Calculated properties

Task: estimate the HSE06 on r2SCAN+rVV10 geometries result for layered hexagonal (held flat) AlN with Li on 16.7% of the cation sites and P on 16.7% of the cation sites (stress-free, one quasi-random Al32Li8P8N48 cell) (remark: not checked against measurements).
Answer: valence-band maximum relative to that of the wurtzite phase, aligned at the anions -0.05 eV and conduction-band offset relative to the wurtzite phase, aligned at the anions 0.18 eV

Task: estimate the HSE06 on r2SCAN+rVV10 geometries result for zincblende ZnO with 8.33% La and 4.17% charge-compensating vacancies on the cation sublattice (cell and ions relaxed to zero stress, single Zn42La4O48 SQS cell) (remark: not checked against measurements).
Answer: valence-band maximum relative to that of the wurtzite phase, aligned at the anions 0.02 eV and conduction-band offset relative to the wurtzite phase, aligned at the anions -0.07 eV